Calculated properties

r2SCANh predicts that La2AlN3 [#15] has a mean atomic volume of 15.3 Å³/atom. r2SCAN+rVV10 predicts that Mg14GeTe16 [#121] has a mean atomic volume of 33.7 Å³/atom. r2SCAN+rVV10 gives K2TaNbTe4 [#187] a mean atomic volume of 27.7 Å³/atom. DFT-r2SCAN predicts that TiRuO4 [Cmmm] has a mean atomic volume of 10.6 Å³/atom.